First-principles data

formula, space group, theory, E_f [eV/atom]
BaMoO2F, P4/mmm, r2SCAN+U, -2.72
ZrNb6S8, P-6m2, DFT-r2SCAN, -1.22